First-principles data

bare anatase-phase TiO2 (101) substrate, surface Ti atom (bonded to 5 O, and to O of the adsorbate; 0.8 Å below the adsorbate-free surface's top heavy atom; one of 2 alike) beside intact adsorbed RuO4, adsorption density 0.86 nm⁻² by r2SCAN+rVV10 => smallest bonded Ti–O distance 1.79 Å, longest Ti-O bond distance 2.04 Å, Ti(surface)-O(adsorbate) bond distance 2.45 Å
TiN(111) with a mixed O/OH termination (O:OH = 2:1) filling all sites of the next N layer, surface Ti atom (bonded to 3 O and H, and to Cl of the adsorbate; 0.6 Å above the adsorbate-free surface's top heavy atom) beside intact adsorbed TaCl5, adsorption density 1.08 nm⁻² by r2SCAN+rVV10 (remark: an idealized termination; a bond of the surface opens) => smallest bonded Ti–O distance 1.82 Å, longest Ti-O bond distance 1.84 Å, interatomic distance between bonded Ti and H atoms 1.96 Å, Ti(surface)-Cl(adsorbate) bond distance 2.40 Å